| formula | system | functional | B–Cl separation for the bond created by the reaction [Å] | Mayer bond order (MBO) of the B–Cl bond created during the reaction |
|---|---|---|---|---|
| TS of the ligand exchange CrO2Cl2(g) + BH3(g) → CrH(O)2Cl(g) + BH2Cl(g) | 2-step reaction in the singlet state, step 1 | ωB97X-D3(BJ) | 2.19 | 0.41 |